Calculated properties

When a Pd_W center in tungstenite (tungsten(IV) sulfide) (space group P6₃/mmc) is calculated with r2SCAN+rVV10 with HSE06 band edges (remark: unreliable, as a larger cell changes the relaxation energy greatly), the relaxation energy (electron capture at charge 0) is 0.13 eV.

When a Sr_Al center in ordered AlSb₀.₁₂₅As₀.₈₇₅ (space group F4̄3m) (site 16e of an ordered alloy, 4 As neighbours, ⟨d⟩ = 2.48 Å, all Δμ = 0 (elemental references)) is calculated with HSE (remark: not checked against measurements), the formation energy with Fermi level in mid gap is 0.88 eV, the most stable charge with Fermi level in mid gap is -1 e, the formation energy with Fermi level at valence band top (charge 0) is 1.36 eV and the formation energy with Fermi level at valence band top (charge -1) is 1.72 eV.

When N adatom on freestanding monolayer 1T-SnSe₂ is calculated with HSE (remark: the same atoms are lower as another defect; not checked against measurements), the binding energy of the free neutral atom to the sheet (positive if bound) is 1.79 eV.

We ran r2SCAN+rVV10 on the reaction Si-C + CH3OH → Si-OCH3 + H-C of one molecule with one Si-C bond in amorphous organosilicate dielectric (SiCOH) with a CH₂ bridge fraction of 0.25 (model composition Si₃₂C₁₆O₄₈H₃₂) (for one representative 1.85 Å Si–C bond, attacked Si coordinated by 2 O and 2 C, leaving C by 2 H and 2 Si, at 109°, 109° and 110° to the breaking bond) (remark: the glass is a bond-switching model) and found that its zero-point correction to the energy of the molecule beside the bond before it reacts (relative to the free gas and the empty glass) is 0.10 eV, its zero-point correction to the transition-state energy (relative to the free gas and the empty glass) is -0.04 eV and its zero-point correction to the reaction energy (from the free gas and the empty glass) is 0.11 eV.

When a Hᵢ-Mg_C pair in cubic diamond (carbon) (charge 0, spin 1/2, about Cs symmetry, nucleus: C with 4 C at 1.50 to 1.55 Å, 2.33 Å from the atom with the most spin, mean of 2 alike) is calculated with r2SCAN on HSE06 geometries (remark: in a test radical the isotropic part was over 25% off the all-electron value), the isotropic ¹³C hyperfine coupling a is 14.6 MHz and the axial ¹³C hyperfine coupling b (A∥ = a + 2b) is 2.82 MHz.

When a Cd_Ga-Ca_Ga pair in wurtzite gallium mononitride (ground-state structure at each charge state q) is calculated with HSEsol (remark: the spin is unsure; not checked against measurements), the relaxation volume (charge +1, Fermi level at the valence band top) is 19.1 Å³, the relaxation volume (charge +1, Fermi level at the conduction band bottom) is 25.0 Å³, the slope of the formation energy with tensile biaxial strain in the (001) plane (charge +1, Fermi level at the valence band top) is -444 meV/%, the slope of the formation energy with tensile strain under uniaxial stress along [100] (charge +1, Fermi level at the valence band top, minimum over orientations) is -172 meV/% and the slope of the formation energy with tensile strain under uniaxial stress along [100] (charge +1, Fermi level at the valence band top, maximum over orientations) is -109 meV/%.

When vanadium (V, which isn't a vacancy) on Al's site in alpha-Al2O3 (space group R-3c) (charge +1, spin 1/2, about C1 symmetry, nucleus: Al with 6 O at 1.85 to 1.96 Å, 3.28 Å from the atom with the most spin) is calculated with DD-PBE0 on HSE06 geometries, the net spin on the atom (in its Voronoi cell) is 0.003 electrons.

When an O atom (bonded to 3 In and 1 Zn; 2.78 Å from the defect) at an O vacancy with one H 3.4 Å away (charge -1; as H on metal; the missing O was bonded to 3 In and 1 Ga; the metals nearest to the vacant site are Ga at 1.5 Å, Zn at 1.9 Å, Ga at 2.2 Å, Zn at 3.2 Å and Ga at 3.3 Å) in amorphous InGaZnO4 is calculated with r²SCAN (remark: such values missed their lab check; a learned potential made the glass; metals trap two of the electrons, and in HSE06 such forms are almost never as stable as charge +1), the quadrupole coupling C_Q of ¹⁷O is 1.47 MHz and the field-gradient asymmetry η is 0.57.

We ran optB88-vdW//rev-vdW-DF2 on the reaction Ru(dmbd)(CO)3* → Ru(dmbd)(CO)2* + CO* on Ru(10-15) (dmbd: 2,3-dimethylbutadiene) (remark: the same calculation in rev-vdW-DF2 missed its lab check; an earlier saddle may be higher; it probably has a faster way to split) and found that its activation barrier from the adsorbed reactant is 0.09 eV and its energy of the transition state relative to the gas-phase reactant is -4.58 eV.

When the band of the antisymmetric N-C stretch of CH3 bonded to N (mixed with the rock of CH3 bonded to N; the higher in wavenumber of 2 such; 4 modes per cell) at the reacting site after the step Hf(NMe2)4 → Hf(NMe2)3* + NMe2* on p(2×2) buckled-dimer reconstruction of clean Ge(100) (cell covering 1.3 square nanometres) is calculated with rev-vdW-DF2 (remark: the product may have lower forms), the mean length of the stretching bonds is 1.458 Å.

We ran HSE06 on r2SCAN+rVV10 geometries on layered hexagonal AlN with Si donors on 6.25% of the cation sublattice and compensating metal-site vacancies on 2.08% of it, flat layers imposed (in-plane cell vectors of the wurtzite phase's (0001) plane scaled by +2% biaxial strain, one special quasi-random Al₄₄Si₃N₄₈ cell) (remark: not checked against measurements) and found that its highest filled level relative to the wurtzite film's (aligned at the anions) is 0.13 eV and its lowest empty level relative to the wurtzite film's (aligned at the anions) is 0.82 eV.

When a Si_Hf-F_O pair in hafnon (hafnium(IV) silicate) (ground-state structure at each charge state q) is calculated with HSE (remark: the supercell may bias an open shell's anisotropy; not checked against measurements), the slope of the formation energy with tensile biaxial strain in the (001) plane (charge 0) is -18 meV/%, the slope of the formation energy with tensile strain under uniaxial stress along [100] (charge 0, minimum over orientations) is -44 meV/% and the slope of the formation energy with tensile strain under uniaxial stress along [100] (charge 0, maximum over orientations) is 27 meV/%.

When O-deficient site (V_O) with added N close to the a-Al₂O₃/a-InGaZnO₄ interface (a-InGaZnO₄ side of interface 1, d = 0.2 Å) is calculated with HSE (remark: one site in one model; the defect moves or rebonds away from this site; its depth differs with its charge), the intrinsic atomic orbital (IAO) charge of the N atom (charge state +4) is -0.04 e.

We ran r2SCAN + T-matrix on a La_Ge center in zincblende Ge₀.₅Si₀.₅ (space group F4̄3m) (ordered supercell, defect charge -1, La displaced from the lattice site, akin to a vacancy–interstitial complex) (remark: not checked against measurements; the real, disordered material conducts heat much less well; rough, as an atom is too loosely held to be harmonic) and found that its lowest resonant phonon-scattering frequency (sharp or broad, from the scattering phase shifts) is 0.94 THz.

We ran r2SCAN ΔSCF on a Zn atom (neighbours O at 1.91, 1.92 and 2.09 Å; H at 1.67 Å; nearest metal Zn at 2.69 Å; 1.67 Å from the defect) at interstitial H (charge -1; as H on metal; nearest metals Zn at 1.7 Å, Zn at 1.7 Å, Zn at 2.5 Å, Zn at 2.7 Å and In at 3.0 Å) in a-In–Ga–Zn–O with cation ratio In:Ga:Zn = 2:1:3 (remark: not checked against measurements; a learned potential made the glass; usually not the lowest form at this charge; includes a lasting rearrangement of the glass; without the cell's charged background, about 0.2 eV higher per unit of positive charge) and found that its core-level Zn 2p binding-energy shift (relative to its element's mean in the defect-free film) is 0.24 eV.

When vacancy-assisted Cd migration in RuTi (space group Pm3̄m) (Ru-site substitutional–vacancy pair, vacancy also on the Ru site) is calculated with optB86b-vdW on r2SCAN geometries (remark: the same calculation in r2SCAN missed its lab check; an upper bound), the activation energy of diffusion at a fixed vacancy concentration is 3.80 eV.

We ran HSE06 + transition-state theory with a kT/h prefactor on oxygen vacancy near the a-SiO₂/a-InGaZnO₄ interface (0.8 Å into the amorphous InGaZnO4 from interface 1, total charge +2, reaction: among the atoms of H in the O vacancy + H on a nearby anion, a step that breaks Zn-O, Zn-O, O-H and Si-H and forms Ga-O, Zn-O, Zn-O, O-H and Si-H) (remark: one path at one site in one model; a more direct path may be much lower; may include a change elsewhere in the stack; only one step of a longer route, starting from an intermediate; not checked against measurements) and found that its log10 of the zero-point-corrected reverse rate per second (at 125 °C) is 2.9 and its log10 of the zero-point-corrected reverse rate per second (at 400 °C) is 7.2.

We ran ωB97M-V//ωB97X-D3(BJ) on the reactant complex of the gas-phase protolysis Sn(NH2)Cl3 + NH3 → Sn(NH2)2Cl2 + HCl (singlet) (remark: not checked against measurements) and found that its enthalpy at 298 K relative to the separated reactants is -56.8 kJ/mol.

We ran HISS on Au on Hf's site in HfZrO4 (space group Pc) (net spin 0 μB at charge -1 and 1 μB at charge -2) and found that its mass-weighted displacement ΔQ between the charge states (-1/-2) is 2.13 amu^½ Å and its largest displacement of an atom between the charge states (-1/-2) is 0.18 Å.

We ran r2SCAN+rVV10 on wurtzite AlN with 33.3% Y on the cation sublattice ((0001) thin film under +3% biaxial strain, one quasirandom Al₃₂Y₁₆N₄₈ supercell) and found that its mean Bader charge of Al is 2.48 e.

When WSe₂ (tungsten(IV) selenide) (space group P6₃/mmc) (polytype 2H) is calculated with rev-vdW-DF2, the lattice constant a is 3.304 Å and the lattice constant c is 13.230 Å.

We ran LC-ωPBE-D3(BJ)/SMD//B3LYP-D4 on Si–N bond scission by N(CH₃)₄⁺/OH⁻ in water for the Si(NH₂)F₂-N(SiH₃)₂ cluster model of silicon nitride (extra explicit H2O: 3, etchant: 1 mol/L, preassociated, mechanism: associative) (remark: this method missed its lab check) and found that its Gibbs energy of the fourth transition state relative to the separated reactants (Si-N breaks, 25 °C) is 6.4 kJ/mol and its Gibbs energy of the product complex relative to the separated reactants (25 °C) is -76.8 kJ/mol.

When H_i close to the Si(001)–Si₂N₂O boundary (site in a-Si₂N₂O at 0.8 Å from interface no. 1, coordinated by 1 Si in the +1 state and by 1 Si in the -1 state) is calculated with HSE (remark: one site in one model; includes a wider rearrangement of the stack; this method missed its lab check), the transition level above valence band of Si (+1/0) is 0.65 eV, the transition level below conduction band of Si (+1/0) is 0.47 eV, the transition level above valence band of amorphous Si2N2O (+1/0) is 2.18 eV, the transition level below conduction band of amorphous Si2N2O (+1/0) is 2.83 eV, the transition level above valence band of Si (0/-1) is 0.93 eV and the transition level below conduction band of Si (0/-1) is 0.20 eV.

When an O atom (bonded to 4 Zn at 1.92 to 2.06 Å) in a-InZnO (In:Zn = 1:5) (sample 6, generated by quenching, no defect introduced) is calculated with r²SCAN (remark: such values missed their lab check; a learned potential made the glass; the sign means little, as η is near 1), the quadrupole coupling C_Q of ¹⁷O is -2.23 MHz and the field-gradient asymmetry η is 0.99.

When a Ptᵢ center in 4H-carborundum (4H polytype, charge -1, spin 1/2, about C1 symmetry, nucleus: C with 3 Si at 1.79 to 1.91 Å and 1 Pt at 2.02 Å, 2.39 Å from the atom with the most spin) is calculated with PBEsol on HSE06 geometries, the isotropic ¹³C hyperfine coupling a is 20.9 MHz, the axial ¹³C hyperfine coupling b (A∥ = a + 2b) is 8.01 MHz and the net spin on the atom (in its Voronoi cell) is 0.083 electrons.

When the surface step SiF₃N(CH₃)₂* → N(CH₃)₂* + SiF₃* on molybdenum/silicon-terminated tetragonal MoSi₂(110) is calculated with optB88-vdW//rev-vdW-DF2 (remark: the same calculation in rev-vdW-DF2 missed its lab check; DFT didn't follow the whole path), the activation barrier from the adsorbed reactant is 0.43 eV and the energy of the transition state relative to the gas-phase reactant is -0.39 eV.

We ran HSE on a Si atom (bonded to 1 P at 2.33 Å, 2 Si at 2.37 to 2.39 Å and 1 Ge at 2.41 Å; bonded to the added P; 4.5 Å into the Si0.75Ge0.25 from the Si0.75Ge0.25/SiO2 interface at the channel's upper face) at P on Si's site with added H (charge 0; 1.9 Å into the Si0.75Ge0.25 from the Si0.75Ge0.25/SiO2 interface at the channel's upper face) in a stack of HfO₂/SiO₂ on Si₀.₇₅Ge₀.₂₅(001) pseudomorphically strained to Si (remark: one small model of the interface; the alloy is an ordered stand-in) and found that its intrinsic-atomic-orbital (IAO) charge of Si (ground state) is 0.12 e.

We ran optB88-vdW//rev-vdW-DF2 on the reaction Rh(cod)(Cp)* → Rh(cyclo[CCHCHCHCH])(cod)* + H* on Rh(211) precovered with 7.9 NH per nm² (1.78 nm² cell, cod: 1,5-cyclooctadiene) (remark: the same calculation in rev-vdW-DF2 missed its lab check on clean surfaces' barriers; it binds differently on the clean surface) and found that its energy of the transition state less that on the clean surface, both relative to the gas is 2.23 eV.

We ran HSE06 ΔSCF on r2SCAN+rVV10 geometries on a surface Cu atom (bonded to 2 H and O, and to C of the adsorbate; 0.6 Å below the adsorbate-free surface's top heavy atom) beside reacted ZnEt2 (split into C2H5Zn (on Cu and O) and C2H5O (with O from the slab, with no bond to the surface)) on clean (111) surface of Cu₂O (adsorbate coverage of 0.81 per nm²) (remark: its lab check passed, but had no case like this; another termination may be more stable; the surface is metastable, as it has a lower form; includes a rearrangement of the slab; other products may be lower; less sure for a transition metal in a compound) and found that its core-level Cu 2p3/2 binding-energy shift (relative to the substrate's own line) is 0.69 eV.

When the Si-N cleavage reaction in the SiN_x wet etch by aqueous HF (model cluster Si(OH)₃-NH₂) (no further explicit waters, etchant at 1 mol/L, associative path) is calculated with DLPNO-CCSD(T)/CBS//B3LYP-D4 plus ωB97M-V/SMD solvation (remark: this method missed its lab check), the Gibbs energy of the reactant complex relative to the separated reactants (25 °C) is 5.4 kJ/mol, the Gibbs energy of the first transition state relative to the separated reactants (Si-F forms, 25 °C) is 25.6 kJ/mol, the Gibbs energy of the intermediate relative to the separated reactants (adduct, 25 °C) is -72.5 kJ/mol, the Gibbs energy of the second transition state relative to the separated reactants (Si-N breaks, 25 °C) is -53.1 kJ/mol and the Gibbs energy of the product complex relative to the separated reactants (25 °C) is -65.0 kJ/mol.

We ran PBEsol with a finer k-mesh on r2SCAN+rVV10 geometries on a shorted capacitor of polar (Pca21) Hf0.5Zr0.5O2 (001) between W(110) electrodes (8 cation planes thick, ordered alloy, bcc W strained to fit the film, abrupt single-domain model, polarization counted from cubic fluorite, with V in place of all the outermost cations and 1/2 O added for each outermost cation at its top interface) (remark: not checked against measurements; an energy is sensitive to spin) and found that its energy difference between the polarities (polarized up minus down) is -0.69 J/m².

We ran TASK on H interstitial in the interfacial region of Al₂O₃ on In-terminated (001) InAs (4.5 Å into the amorphous Al2O3 from interface 2, the lower cation-terminated (001) face of InAs against Al2O3, bonded to 1 O at charge +1, bonded to 2 Al at charge -1) (remark: one site in one model; one charge is only metastable; includes a wider rearrangement of the stack; not converged with the cell's size; its depth differs with its charge; the same calculation in HSE06 missed its lab check) and found that its transition level above valence band of InAs (+1/-1) is 1.58 eV.